DFT results

Crystal & Symmetry & System & Method & Result \\
\hline
Cu2CoO4 & P-1 & element: Li & r2SCAN meta-GGA & mean binding energy of Li in the voids 3.15 eV per atom; mean voltage on filling with Li 3.15 V; swelling on filling with Li 1.2 %; Li atoms taken up per formula unit 1; energy above rivals once filled with Li 79 meV per atom \\
CoAsO$_{4}$ & I$\bar{4}$ & element: Li & r²SCAN+U & mean binding energy of Li in the voids 4.44 eV per atom; mean voltage on filling with Li 4.44 V; swelling on filling with Li -8.7 %; Li atoms taken up per formula unit 1; energy above rivals once filled with Li 15 meV per atom \\
NiGaF6 & P-1 & element: Li & r²SCAN+U & mean binding energy of Li in the voids 6.08 eV per atom; mean voltage on filling with Li 6.08 V; swelling on filling with Li 11.5 %; Li atoms taken up per formula unit 1; energy above rivals once filled with Li 36 meV per atom \\
CuInF6 & P42nm & element: Li & HSE06 hybrid DFT & mean binding energy of Li in the voids 5.93 eV per atom; mean voltage on filling with Li 5.93 V; swelling on filling with Li 1.2 %; calculated band gap once filled with Li 4.64 eV; mean voltage of filling it with Li 5.93 V \\
CuMnF$_{6}$ & P$\bar{1}$ & element: Li & r2SCAN meta-GGA & mean binding energy of Li in the voids 4.27 eV per atom; mean voltage on filling with Li 4.27 V; swelling on filling with Li 13.0 %; Li atoms taken up per formula unit 1; energy above rivals once filled with Li 34 meV per atom \\
Mn$_{3}$CrO$_{8}$ & P1 & element: Li & r²SCAN+U & mean binding energy of Li in the voids 3.75 eV per atom; mean voltage on filling with Li 3.75 V; swelling on filling with Li -0.2 %; Li atoms taken up per formula unit 1; energy above rivals once filled with Li 42 meV per atom \\
ThVO$_{4}$ & I4$_{1}$/amd & element: Li & r2SCAN meta-GGA & mean binding energy of Li in the voids 1.17 eV per atom; mean voltage on filling with Li 1.17 V; swelling on filling with Li 5.1 %; Li atoms taken up per formula unit 1; energy above rivals once filled with Li 220 meV per atom \\
Cr2VO7 & P1 & element: Li & r²SCAN+U & mean binding energy of Li in the voids 3.84 eV per atom; mean voltage on filling with Li 3.84 V; swelling on filling with Li -2.4 %; Li atoms taken up per formula unit 1; energy above rivals once filled with Li 45 meV per atom \\